formula	symmetry	functional	calculated absorption onset energy minus bandgap [eV]	photon energy at which the direct absorption coefficient reaches 10 μm⁻¹ [eV]	α at 589 nm (direct transitions only) [per μm]	ideal PCE at 0.5 μm absorber thickness (direct transitions only) [%]
RhSBr	C2/m, monoclinic	r2SCAN+rVV10 shifted to the HSE06 gap	0.26	2.54	1.2	18.8